Calculations on Co incorporated on the Hf sublattice in m-HfO₂ (charge -1, spin 2, about C1 symmetry, nucleus: Co with 5 O at 1.92 to 2.26 Å, part of the defect and with the most spin) with HSE06 (remark: transition-metal guests' couplings missed their lab check; the orbital term is left out, and may be large) yield a principal ⁵⁹Co hyperfine value (smallest in size) of -85.2 MHz, a principal ⁵⁹Co hyperfine value (middle in size) of -179 MHz, a principal ⁵⁹Co hyperfine value (largest in size) of -246 MHz and a core-polarization part of the isotropic ⁵⁹Co hyperfine coupling of -208 MHz.

Calculations on a substitutional Co atom in diamond cubic Si (charge 0, spin 1/2, about C3v symmetry, nucleus: Co with 4 Si at 2.31 to 2.33 Å, part of the defect and with the most spin) with HSE06 (remark: transition-metal guests' couplings missed their lab check; not fully relaxed; may be spin-contaminated; the orbital term is left out, and may be large) yield a principal ⁵⁹Co hyperfine value (smallest in size) of 54.9 MHz, a principal ⁵⁹Co hyperfine value (middle in size) of -176 MHz, a principal ⁵⁹Co hyperfine value (largest in size) of -176 MHz and a core-polarization part of the isotropic ⁵⁹Co hyperfine coupling of -447 MHz.